Ga on Si's site next to interstitial H in alpha-quartz SiO2 in P3221 (charge 0, atom: O with 1 Si at 1.59 Å and 1 Ga at 1.77 Å, 1.8 Å from the defect) was studied in HSE06 ΔSCF on r2SCAN geometries (remark: such values missed their lab check), where its binding-energy shift of the O 1s photoemission peak from its position in the defect-free material equals -1.10 eV. An O atom (neighbours Ga at 1.85 Å (which has 4 O), Ga at 1.93 Å (5 O), Zn at 2.12 Å (4 O), In at 2.25 Å (6 O); 3.6 Å from the defect) at an O vacancy (charge 0; the missing O was bonded to 2 In and 1 Ga; nearest metals In at 1.7 Å, In at 1.8 Å, Ga at 2.2 Å, Ga at 2.9 Å and In at 3.4 Å) in underdense amorphous InGaZnO4 of density 5.24 g/cm³ was studied in r2SCAN ΔSCF (remark: not checked against measurements; a learned potential made the glass), where its EB(O 1s) − ⟨EB(O 1s, defect-free film)⟩ equals -0.03 eV. Within r2SCAN ΔSCF on HSE06 geometries, an O atom (bonded to 2 Al at 1.70 to 1.73 Å with an angle of 133°; 1.5 Å from the defect's centre; 4.9 Å into the amorphous Al2O3 from the interface at the Ga face (0001) of Al0.25Ga0.75N) at an O vacancy (charge +1; spin moment 1 μB; 4.8 Å into the amorphous Al2O3 from the interface at the Ga face (0001) of Al0.25Ga0.75N) in a stack of Al2O3-on-Al0.25Ga0.75N heterostructure with (0001) substrate orientation (remark: atoms' shifts narrowly missed their lab check; one small model of the interface; the glass has partly ordered; the mean of any spin-split line; atoms move off their sites) is found to have an O 1s binding energy shift relative to the average inside the defect-free amorphous Al2O3 of -0.64 eV. An O atom (neighbours Ga at 1.82 Å (which has 4 O), In at 2.06 Å (5 O), Zn at 2.11 Å (5 O)) in non-crystalline In–Ga–Zn oxide with [In]:[Ga]:[Zn] = 4:2:3 (defect-free, quenched sample 6) was studied in r2SCAN ΔSCF (remark: not checked against measurements; a learned potential made the glass), where its EB(O 1s) − ⟨EB(O 1s, defect-free film)⟩ equals -0.41 eV. Interstitial O in rutile SnO2 in P42/mnm (charge 0, atom: O with 1 O at 1.50 Å and 2 Sn at 2.04 to 2.20 Å, part of the defect) was studied in HSE06 ΔSCF on r2SCAN geometries (remark: such values missed their lab check), where its binding-energy shift of the O 1s photoemission peak from its position in the defect-free material equals 1.66 eV. An O atom (bonded to 2 Si at 1.62 to 1.63 Å with an angle of 146°; 5.5 Å into the amorphous SiO2 from the interface) in a stack of SiO2/Si(110) stack was studied in HSE06 ΔSCF (remark: atoms' shifts narrowly missed their lab check; one small model of the interface), where its ΔBE(O 1s) vs. the amorphous SiO2 interior mean equals 0.14 eV. Within r2SCAN ΔSCF on r2SCAN+rVV10 geometries, an O atom (bonded to C and Hf, and to Hf of the surface; accepting an H bond from O; one of 3 alike) of intact adsorbed Hf(OMe)4 on amorphous HfO2 bearing 6.7 OH groups per square nanometer (coverage 0.84 per nm²) (remark: not checked against measurements; one small patch, and a learned potential made the glass) is found to have an O 1s BE shift (ref. O bound to C and Hf in Hf(OMe)4 vapor) of -1.07 eV, an initial-state part of the O 1s shift (relative to O bonded to C and Hf in gaseous Hf(OMe)4) of 0.22 eV and a final-state (screening) part of the O 1s shift (relative to O bonded to C and Hf in gaseous Hf(OMe)4) of -1.29 eV. An O atom (bonded to 1 H at 1.02 Å, 1 Ti at 2.02 Å and 1 Zr at 2.06 Å; bonded to the added H; 2.0 Å into the monoclinic ZrO2(010) from the electrode's outer plane) at H on O's site (2.0 Å into the monoclinic ZrO2(010) from the electrode's outer plane) in a stack of monoclinic ZrO2(010) between TiN(001) electrodes with 5.5 more O per nm² was studied in PBEsol ΔSCF on r2SCAN geometries (remark: atoms' shifts narrowly missed their lab check; one small model of the interface; includes a wider rearrangement of the stack; atoms move off their sites), where its ΔEB(O 1s) relative to the same atom in the defect-free system equals 1.10 eV, its ΔEB^initial(O 1s) vs. the same atom without the defect equals 0.37 eV and its final-state term of ΔEB(O 1s) relative to the same atom in the defect-free model equals 0.73 eV.